Q: What does SCAN give for Ba2ZrTiO6 [Fm-3m] (+1.5% biaxial strain in the (001) plane)?
A: The energy relative to the unstrained structure is 6.272 meV atom⁻¹ and the mean in-plane stress (negative in compression) is 4.918 GPa.

Q: What does DFT-PBE give for GeSiN2O [Cc] (+0.5% biaxial strain in the (100) plane)?
A: The energy relative to the unstrained structure is 0.376 meV atom⁻¹ and the mean in-plane stress (negative in compression) is 1.152 GPa.